Calculated properties

compound; symmetry; case; functional; remark; result
Ti2TcIn; P4/mmm; -; r2SCAN with the coupling to phonons; -; Sommerfeld coefficient γ (r2SCAN, SOC-corrected where applicable) 3.60 mJ/(mol K²)
In5Te6; C2/m, monoclinic; -; Eliashberg theory (on r2SCAN's linear response, with PBEsol's spin-orbit correction); -; "Sommerfeld coefficient γ (r2SCAN, SOC-corrected where applicable) 9.77 mJ/(mol K²); T_c (anisotropic Eliashberg, r2SCAN, any SOC correction included) 0.4 K; λ_ep 0.456; T_c (iso. Eliashberg, r2SCAN, incl. any SOC correction) 0.4 K; London magnetic penetration depth of the defect-free crystal (r2SCAN plus any SOC correction) 62 nm; intrinsic coherence length ξ_0 (r²SCAN, SOC-corrected where applicable) 1987 nm"
In2AgMg; P4/mmm, tetragonal; spin-orbit: if heavy; r2SCAN with the coupling to phonons; -; Sommerfeld coefficient γ (r2SCAN, SOC-corrected where applicable) 4.79 mJ/(mol K²)
Pt3Te2; R32; -; Eliashberg theory (on r2SCAN's linear response, with PBEsol's spin-orbit correction); -; "Sommerfeld coefficient γ (r2SCAN, SOC-corrected where applicable) 5.07 mJ/(mol K²); T_c (anisotropic Eliashberg, r2SCAN, any SOC correction included) 0.0 K; λ_ep 0.28; superconducting critical temperature T_c from the isotropic Eliashberg equations 0.0 K; product λ⟨ω²⟩ of EPC constant and mean square phonon frequency in r2SCAN, with any SOC correction 51 meV²; r2SCAN logarithmically averaged phonon energy ħω_log, with the spin-orbit coupling correction if any 10.8 meV"
Cu5Ti; P-62m, hexagonal; spin-orbit: if heavy; r2SCAN with the coupling to phonons; -; Sommerfeld coefficient γ (r2SCAN, SOC-corrected where applicable) 16.51 mJ/(mol K²)
Nb5BaO8; P4/m, tetragonal; -; r2SCAN with the coupling to phonons; -; Sommerfeld coefficient γ (r2SCAN, SOC-corrected where applicable) 5.97 mJ/(mol K²)
AlSc3C4; Immm, orthorhombic; -; r2SCAN with the coupling to phonons; -; Sommerfeld coefficient γ (r2SCAN, SOC-corrected where applicable) 5.02 mJ/(mol K²)
NiSc4Ge8; Pmm2, orthorhombic; -; r2SCAN with the coupling to phonons; -; Sommerfeld coefficient γ (r2SCAN, SOC-corrected where applicable) 11.30 mJ/(mol K²)
Cu4CaP2; P42/mnm, tetragonal; -; r2SCAN with the coupling to phonons; -; Sommerfeld coefficient γ (r2SCAN, SOC-corrected where applicable) 3.09 mJ/(mol K²)
Ni3N; P6322; -; r2SCAN with the coupling to phonons; -; Sommerfeld coefficient γ (r2SCAN, SOC-corrected where applicable) 7.23 mJ/(mol K²)
SbTe2Se6; C2/m, monoclinic; -; Eliashberg theory (on r2SCAN's linear response, with PBEsol's spin-orbit correction); relaxed again to a volume 8% larger than its try's; "Sommerfeld coefficient γ (r2SCAN, SOC-corrected where applicable) 10.83 mJ/(mol K²); T_c (anisotropic Eliashberg, r2SCAN, any SOC correction included) 4.4 K; λ_ep 0.94; superconducting critical temperature T_c from the isotropic Eliashberg equations 4.3 K"
TiHfN2; R-3m, rhombohedral; -; Eliashberg theory (on r2SCAN's linear response, with PBEsol's spin-orbit correction); -; "Sommerfeld coefficient γ (r2SCAN, SOC-corrected where applicable) 6.59 mJ/(mol K²); T_c (anisotropic Eliashberg, r2SCAN, any SOC correction included) 11.5 K; λ_ep 0.80; superconducting critical temperature T_c from the isotropic Eliashberg equations 10.6 K; superconducting gap variation across the Fermi surface (r2SCAN, SOC-corrected where applicable) 48 %; clean-limit London penetration depth 38 nm"